Calculated properties

Within r²SCAN+rVV10, one CO molecule on a free-standing h-BN monolayer with a pore of four hexagons fused like pyrene (16 atoms removed), each of the 10 pore-edge atoms saturated by one H (relaxed defect has inequivalent sides, one taken as the top) (remark: r2SCAN+rVV10 missed its lab check on the few such cases measured; only a gas that has settled in a well meets a barrier) is found to have an energy of the penetration transition state with respect to the free gas of -0.109 eV.
Within harmonic transition-state theory on rev-vdW-DF2, the reaction Rh(CH2CHCHCH2)(Cp)* → Rh(CH2CHCHCH)(Cp)* + H* on Rh(111) (remark: this method missed its lab check on barriers; an adsorbate's ring lies on the surface, and has nearly left its metal; DFT didn't follow the whole path) is found to have a decadic logarithm of the forward rate coefficient in s⁻¹ at 200 °C of 7.7, a decadic logarithm of the forward rate coefficient in s⁻¹ at 300 °C of 8.6 and a decadic logarithm of the forward rate coefficient in s⁻¹ at 400 °C of 9.2.
Within hybrid DFT (HSE06), Cl on O's site in amorphous Ga-Zn oxide (Ga:Zn = 1:1) (remark: a learned potential made the glass; not checked against measurements; some of its traps are shallow in r2SCAN, and may ionise in a larger cell) is found to have a standard deviation of the (+1/-1) charge transition level over sites of 0.22 eV.
Within HSE06-D3(BJ)//r²SCAN+rVV10, the reaction O-H* + AlHMe2 → O-AlMe2* + H2 (first ligand exchange) on hydroxylated α-Al₂O₃(0001), with 15.3 bridging OH per nm² (1.37 nm² supercell) is found to have a computed electronic gap of the thin slab model with its surface states prior to the reaction step of 5.65 eV, an energy of the slab's highest occupied state with respect to vacuum prior to reaction of -6.32 eV and a lowest unoccupied energy level of the starting slab with respect to vacuum of -0.67 eV.
Within DFT-PBEsol, the band of the bend of SiH bonded to three Si (the higher in wavenumber of 2 such; 2 modes per cell) at the reacting site after the step Ge2H6(g) → GeH3* + GeH3* (at two bonded surface atoms (bare Si and bare Ge)) on otherwise hydrogen-covered silicon (110) face (cell area 1.3 nm²) (remark: the product may have lower forms) is found to have a mean harmonic wavenumber weighted by IR intensity of 608 cm^-1.
Within DFT-PBEsol, the band of the umbrella of CH3 bonded to C (mixed with the bend of CH bonded to two C and Ru; C-C stretch of CH bonded to two C and Ru; 2 modes per cell) at the reacting site before the step O-Ru(EtCp)* + N2H4 → O-Ru(NHNH2)* + EtCpH (earlier: Ru(EtCp)(dmpd) binds at O-H and loses dmpd as Hdmpd; dmpd = 2,4-dimethylpentadienyl) on alpha-cristobalite SiO₂ (101) surface carrying 4.9 × 10¹⁴ single silanols/cm² (cell area 1.6 nm²) (remark: such values missed their lab check in r2SCAN+rVV10; another conformer than in r2SCAN+rVV10) is found to have a mean harmonic wavenumber weighted by IR intensity of 1355 cm^-1.
hexagonal ZnO (P63mc) with Mo substituting for 6.25% of the Zn atoms (2.6×10²¹ cm⁻³) (periodic neutral dopants, r2SCAN lattice of the undoped material, dopant site symmetry m, SOC not included) was studied in LAK on r²SCAN geometries (remark: not checked against measurements; another form is close in energy, and other methods may prefer it), where its mean energy of the lowest Mo d resonance in the minority spin channel of the conduction band relative to the VBM equals 3.97 eV, its minimum energy of the lowest spin-minority Mo d level in the CB, measured from the valence band maximum equals 3.69 eV, its E_top(lowest minority-spin Mo d, CB) − E_VBM equals 4.19 eV, its electron filling of the lowest spin-minority Mo d-derived level in the conduction band equals 0.0 % and its localisation on the Mo atom of the lowest minority-spin Mo d band in the conduction band equals 69 %.
Within DFT (r2SCAN), W on Hf's site next to a vacancy of Hf in monoclinic HfO2 (P21/c) (net spin 0 μB at charge 0 and 1 μB at charge -1) (remark: one charge is never the lowest (negative U); the host also self-traps holes; such energies were too low in their lab check) is found to have an optical ionization energy (vertical) for hole detrapping from charge 0 of 3.89 eV.
Within r²SCAN+rVV10 with HSE06 band edges + a polaron self-interaction correction, Re_{Mg} in tetragonal ordered Mg₀.₅Zn₀.₅Se (P-4m2, tetragonal) (ordered phase of the alloy) (remark: spin-orbit coupling matters here, and is left out; less sure for a partly filled d or f shell; the host's gap may be too narrow) is found to have an ε(+/0) − Ev of 2.09 eV and an Ec − ε(+/0) of 0.85 eV.
An ordered monolayer of the phosphonic acid C7H9O3P (R-PO(OH)2 → RPO3H* + ½ H2, R = benzyl) on clean Ni(111) (3.85 × 10¹⁴ molecules/cm², 2 per cell) was studied in BEEF-vdW on rev-vdW-DF2 geometries (remark: not checked against measurements; uncertain by about 0.2 μB), where its change in the ferromagnetic slab's spin magnetic moment on monolayer formation equals 0.2 μB per molecule.
Within r²SCAN+rVV10, one N2 molecule in non-crystalline TiSi₂O₆ (at one cell's bottleneck, in a ring of 1 Ti, 7 Si and 8 O atoms, centred 1.7 Å from the nearest atom of the undisturbed glass, closest contact N to O 2.64 Å, at the transition state) (remark: a learned potential made the glass) is found to have a net charge of the molecule from Bader analysis of -0.03 e, a molecular bond length d of 1.111 angstrom, a Δr_max of the host atoms of 1.03 angstrom and a glass strain energy of 0.40 eV.
Within DD-PBE0 on HSE06 geometries, interstitial Ti in zinc-blende GaAs (F-43m) (charge +2, spin 1, about C3v symmetry, nucleus: Ga with 4 As at 2.38 to 2.56 Å and 1 Ti at 2.66 Å, 2.66 Å from the atom with the most spin, mean of 3 alike) (remark: the isotropic part lacks core polarization) is found to have a ⁶⁹Ga isotropic hyperfine coupling of -16.5 MHz and a Ga-69 dipolar hyperfine constant A_dip (A∥ = A_iso + 2A_dip) of 3.78 MHz.
Within LAK + defect scattering theory, the reconfigured defect derived from C substituting for Ir in hexagonal IrAl₃ (P6₃/mmc, hexagonal) (remark: not checked against measurements; the lattice has imaginary phonons in one or more functionals; may not be converged with the cell's size; a host atom left its site as it relaxed; may depend on the cell's size) is found to have a direction-averaged residual resistivity per atomic percent in the dilute limit of 102 μΩ cm per at.%.
Within optB88-vdW//rev-vdW-DF2, the decomposition of SiH₂Cl₂* to SiH₂Cl* + Cl* over Ni/Si-terminated NiSi(111) in the presence of coadsorbed CH₂CHCH₂ (1.7 nm⁻²) (surface cell area 1.16 nm²) (remark: the same calculation in rev-vdW-DF2 missed its lab check on clean surfaces' barriers; any barrier to entering the layer is left out; the saddle is mainly another motion than the bond's breaking) is found to have an apparent activation energy relative to the gas-phase reactant of -0.36 eV.
Within DD-PBE0 on HSE06 geometries, the complex formed by a phosphorus atom occupying a carbon lattice site and a vanadium atom occupying a silicon lattice site in 4H-silicon carbide (P6₃mc, hexagonal) (4H polytype, charge 0, spin 1, on the quasi-cubic site of C and the quasi-cubic site of Si, about C3v symmetry, nucleus: C with 3 Si at 1.84 Å and 1 V at 1.99 Å, 1.99 Å from the atom with the most spin, mean of 3 alike) is found to have an isotropic ¹³C hyperfine coupling constant of -9.61 MHz, a ¹³C anisotropic hyperfine parameter b (A∥ = a + 2b) of 1.53 MHz and a net spin within the atom's Voronoi cell of 0.010 electrons.
An In atom (bonded to 5 O; 3.95 Å from the defect) (the higher in shift of 2 such) at an O vacancy (charge +2; the missing O was bonded to 4 In; nearest metals In at 2.1 Å, In at 2.4 Å, In at 2.4 Å, In at 2.7 Å and In at 3.6 Å) in amorphous In-Ga-Zn-O (In:Ga:Zn = 10:1:1) was studied in DFT (r2SCAN) (remark: not checked against measurements; a learned potential made the glass; without the cell's charged background, about 0.2 eV higher per unit of positive charge; with the core hole its sign may differ), where its initial-state indium 1s core-electron binding energy minus its mean value in the film without defects equals 0.17 eV and its initial-state In 1s core-level shift (CLS) from the same atom's binding energy in the pristine structure equals 0.22 eV.
rutile TiO₂ with 2 La_Ti and 1 V_O per 16-f.u. cell (lowest-energy arrangement identified, zero stress, space group P1, ideal rutile cell setting with a ≤ b) was studied in DFT-PBEsol (remark: not checked against measurements; the rutile cell is partly reconstructed; the rutile cell can't hold a distortion that may lower it; undoped rutile TiO2 comes out much too soft; includes local shifts around the defects), where its average polar displacement of Ti along a equals 0.013 angstrom and its b component of the average Ti polar displacement equals 0.027 angstrom.
B on Si's site with added H near the interface of pseudomorphic Si0.75Ge0.25 on Si(001) (0.7 Å into the Si0.75Ge0.25 from interface 1) was studied in hybrid DFT (HSE06) (remark: one site in one model), where its net spin magnetic moment in charge state 0 equals 0.00 μ_B.
Within ωB97M-V//ωB97X-D3(BJ), gaseous Pd(OH)(hfac)⁺ (cation of: (hexafluoroacetylacetonato)(hydroxo)palladium) is found to have a spin multiplicity of the ground state of 2.
Within harmonic transition-state theory on rev-vdW-DF2, MoO₂Br₂* + SiH₃* → MoO₂Br* + SiH₃Br* on Mo₅Si₃(110) (Si termination) (remark: this method missed its lab check on barriers; a much lower path may exist; further bonds break past the saddle) is found to have a log₁₀(k1/s⁻¹), forward step, per site with θ = 1 for each adsorbed reactant, T = 200 °C of -9.1, a log₁₀(k1/s⁻¹), forward step, per site with θ = 1 for each adsorbed reactant, T = 300 °C of -5.1, a log₁₀(k1/s⁻¹), forward step, per site with θ = 1 for each adsorbed reactant, T = 400 °C of -2.3 and a log₁₀(k_−1/s⁻¹), reverse step, per site with θ = 1 for each reacting adsorbate, T = 300 °C of -3.7.
Within rev-vdW-DF2, an ordered monolayer of the amine C18H39N (R-NH2 → RNH2*, R = octadecyl) on unmodified ZrN (100) surface (3.18 × 10¹⁴ molecules/cm², 1 per cell) (remark: this kind of calculation missed its lab check; such tilts were far too large) is found to have an angle between the chain axis and the surface normal of 57 deg.
Cleavage through a sheet of interstitial B in the (111) plane of Ir (Fm-3m) (3.91 B per nm² or 1 per 4 primitive cells of the plane, neutral cell, cut between atomic planes 2.22 Å apart) was studied in RPBE on rescaled r²SCAN geometries (remark: not checked against measurements), where its change in relaxed cleavage energy per boron atom (energy of segregation from the crystal to the cleaved surface, negative means embrittlement) equals -1.04 eV, its relative shift of the relaxed separation work from the pure-crystal value equals -15.4 % and its relaxed work of separation W_sep (both surfaces combined) equals 3.51 J m-2.
Within DD-r²SCAN + one-dimensional multiphonon theory with HSE06 coupling, Taᵢ in beta-silicon nitride (P6₃/m, hexagonal) (spin-polarized, total moment 1 μB at charge state 0 and 0 μB at charge state -1, not the lowest-energy structure but a metastable one at charge state -1) (remark: one charge is never the lowest (negative U); other routes probably dominate; such values missed their lab check badly, and real capture can be far faster) is found to have a σn(T = 300 K) for direct multiphonon capture of an electron at a defect of charge 0 of 5.3e-20 cm².
Within optB88-vdW//rev-vdW-DF2, the reaction Ni(CH2CHCH2)(Cp)* → Ni(CH2CHCH2)* + (Cp)* on Si-terminated NiSi2(111) precovered with 5.2 CH3 per nm² (surface cell area 1.15 nm²) (remark: the same calculation in rev-vdW-DF2 missed its lab check on clean surfaces' barriers; DFT didn't follow the whole path; the clean surface's value is doubtful; it binds differently on the clean surface) is found to have a change in transition-state energy from the clean surface, with both energies relative to the gas of 1.21 eV.
Within DFT-PBEsol, W diffusion along the coincidence interface of Mo(110) with β-Si₃N₄(0001) (near-coincidence 15:2 cell, rotated through 19.5°, Si₃N₄ layer under 3.6% and 1.5% in-plane strain) (remark: the same calculation in r2SCAN missed its lab check; an idealized interface) is found to have an energy difference between substitutional W and the most stable state of W there of 0.00 eV, a ΔE(W_Mo–V_Mo) vs. the lowest-energy W configuration there of 1.05 eV and an excess energy of interstitial or interstitialcy W over the most favorable W state there of 0.98 eV.
the reaction cyclo[C(O)CCHCH2CHCCH2CH2]* → CCHCH2CHCCH2CH2CO* on Pt(111) was studied in RPBE//rev-vdW-DF2, where its Ea from the adsorbed reactant equals 1.00 eV.
An O atom (bonded to 4 In; 3.08 Å from the defect) at an O vacancy holding one H (charge -1; as H on metal; the missing O was bonded to 2 In and 1 Ga; nearest metals In at 1.9 Å, In at 2.1 Å, Ga at 2.4 Å, Ga at 3.3 Å and Ga at 3.4 Å) in amorphous In-Ga-Zn oxide (In:Ga:Zn = 3:2:1) was studied in DFT (r2SCAN) (remark: such values missed their lab check; a learned potential made the glass; it may ionize in a larger cell; metals trap two of the electrons, and in HSE06 such forms are almost never as stable as charge +1; the sign means little, as η is near 1), where its nuclear quadrupole coupling constant C_Q of ¹⁷O equals 1.37 MHz and its EFG asymmetry parameter η equals 0.97.
An N atom (in C4H12N2Zr; bonded to 2 C and Zr; accepting an H bond from O) of the adsorbed product of the step O-H* + O-Zr(NMe2)3* → (O)2Zr(NMe2)2* + HNMe2 (earlier: Zr(NMe2)4 binds at O-H and loses NMe2 as HNMe2) on (-111)-oriented monoclinic ZrO₂ after surface hydroxylation (4.5 × 10¹⁴ OH/cm² in bridging sites) (coverage 0.75 × 10¹⁴ cm⁻²) was studied in PBEsol ΔSCF on r²SCAN+rVV10 geometries (remark: not checked against measurements; the product may have lower forms), where its N 1s binding energy shift with respect to N bound to 2 C and one Zr in gas-phase TDMAZr equals -0.49 eV.
Within one-shot HSE06 on r²SCAN+rVV10 orbitals and geometries, a freestanding (001)-oriented monoclinic Hf₀.₅Zr₀.₅O₂ (P21/c) thin film with a thickness of 6 cation layers (interleaved Hf and Zr planes, top and bottom surfaces each with 4 H₂O adsorbed per 27 Å² cell) (remark: the same calculation in r2SCAN+rVV10 missed its lab check) is found to have a surface energy per unit area (mean of both faces, relative to the crystal and free H2O at 0 K) of -0.67 J m-2.
thermal ALD of MoSi2 on Mo/Si-terminated tetragonal MoSi2(110) from Mo(N(CH3)2)4, then Si3H8 (doses: 10 Pa for 2 s then 100 Pa for 10 s, with 5 s purges) was studied in a mean-field microkinetic model on rev-vdW-DF2 (worse than guessing on published processes) (remark: this model missed its lab check; growth from the precursor alone may be false; the model has no sink for the precursor's carbon, so any that stays limits growth; saturation is unsure, as dense layers rebuild the surface; no growth of MoSi2, with solid C favoured; that may be false, as this functional puts deposition too far uphill), where its net GPC (Mo, 200 °C) equals 0.087 atoms/nm² and its net GPC (Si, 200 °C) equals 0.17 atoms/nm².
Within RPBE//rev-vdW-DF2, H elimination from adsorbed SiH₂I₂ to adsorbed SiHI₂ on Si-terminated IrSi(011) (lattice axes b < a < c) carrying 19.1 Ir/nm² (surface cell area 1.57 nm²) (remark: the saddle has no imaginary mode on a rigid slab; the surface itself rearranges; the clean surface's value is doubtful) is found to have a change in transition-state energy from the clean surface, with both energies relative to the gas of -0.45 eV.
Within PBEsol on HSE06 geometries, the (N_{O}–Hᵢ) defect complex in hexagonal lanthana (P-3m1, trigonal) (charge +1, spin 1/2, on the O site with 6 La at a mean 2.73 Å, about C1 symmetry, nucleus: La with 6 O at 2.30 to 2.78 Å and 1 N at 2.78 Å, 2.78 Å from the atom with the most spin) (remark: this charge is never the stable one; another electronic state than HSE06's) is found to have a net spin within the atom's Voronoi cell of -0.002 electrons.